Simulation summary

HSE06 + spin-orbit coupling gives a-Ti₀.₅₀Si₀.₅₀/Si (contact sample 13, dopant: B_Si, plane 5, site 1, NN: 4 Si) a segregation energy from the bulk of -0.606 eV and a shift of the electron barrier of 1.05 eV.